Task: estimate the DFT (r2SCAN) result for LiBi4Sb3O14 (space group C2/c).
Answer: minimum optical phonon frequency ω_min at the Γ point (imaginary modes negative) 47.43 cm-1, average electronic part of the relative permittivity 5.005 and n_avg (long-wavelength limit, mean over directions) 2.237

Q: What does PET-MAD-S 1.6 (machine-learned potential) give for Al₂CS (space group R-3m, rhombohedral)?
A: The minimum optical phonon frequency ω_min at the Γ point (imaginary modes negative) is 106.9 cm-1.

Task: estimate the SevenNet-0 (machine-learned potential) result for Pb6S2SeTe3 (space group C2/m).
Answer: minimum optical phonon frequency ω_min at the Γ point (imaginary modes negative) 27.77 cm-1

Q: What does Stillinger-Weber (force field) give for ordered Cd₀.₂₅Zn₀.₇₅S₀.₆₂₅Te₀.₃₇₅ (space group P3m1, trigonal)?
A: The minimum optical phonon frequency ω_min at the Γ point (imaginary modes negative) is 27.40 cm-1.

Task: estimate the PET-OMat-S (machine-learned potential) result for Ni₄AgCuAl₂ (space group R-3m, rhombohedral).
Answer: minimum optical phonon frequency ω_min at the Γ point (imaginary modes negative) 87.82 cm-1

Q: What does DFT (PBEsol) give for sodium lanthanum titanate (space group R3, rhombohedral)?
A: The minimum optical phonon frequency ω_min at the Γ point (imaginary modes negative) is 24.56 cm-1, the average electronic part of the relative permittivity is 6.421, the n_avg (long-wavelength limit, mean over directions) is 2.534 and the birefringence Δn (n_e − n_o) is -0.050.

Q: What does SevenNet-0 (machine-learned potential) give for Sr₃Zn₄Si₂ (space group C2/m, monoclinic)?
A: The minimum optical phonon frequency ω_min at the Γ point (imaginary modes negative) is 46.25 cm-1.

Task: estimate the SevenNet-l3i5 (machine-learned potential) result for MoPtB₂ (space group Pnma, orthorhombic).
Answer: minimum optical phonon frequency ω_min at the Γ point (imaginary modes negative) 65.57 cm-1

Q: What does MEAM (force field) give for Mn₅CoNi (space group R3m, rhombohedral)?
A: The minimum optical phonon frequency ω_min at the Γ point (imaginary modes negative) is 46.10 cm-1.

Task: estimate the SevenNet-0+D3(BJ) (machine-learned potential) result for ordered Al₀.₇₅In₀.₂₅SF (space group P3m1, trigonal).
Answer: minimum optical phonon frequency ω_min at the Γ point (imaginary modes negative) 45.85 cm-1

Q: What does EAM (force field) give for Fe₃Co₃Cu₄ (space group P3m1, trigonal)?
A: The minimum optical phonon frequency ω_min at the Γ point (imaginary modes negative) is 29.81 cm-1.

Q: What does MACE-MPA-0 (machine-learned potential) give for Hf₂Zr₂C₃O (space group R-3m, rhombohedral)?
A: The minimum optical phonon frequency ω_min at the Γ point (imaginary modes negative) is 94.30 cm-1.